Simulation summary

Crystal & Method & E_rel (start = 0) [eV] \\
\hline
Si: silicon with 1 C added and 3 Si removed, in charge state −2, structure 26d61f & PBEsol & -2.00 \\
HfO2: monoclinic HfO2 with 1 F and 2 H added, in charge state +1, structure b6d353 & PBEsol & -0.47 \\
GaN: GaN with 1 C, 1 Ga and 1 O added, and 2 N removed, in charge state +1, structure 695c31 & PBEsol & -0.50 \\